compound; symmetry; functional; ρ [g cm⁻³]; formation energy with respect to competing phases [meV atom⁻¹]; cohesive energy (E_coh) [eV per atom]; N(EF) [per eV per atom]
orthorhombic Au4Y3Si4; Immm; DFT-r2SCAN; 8.96; -18; 4.85; 0.31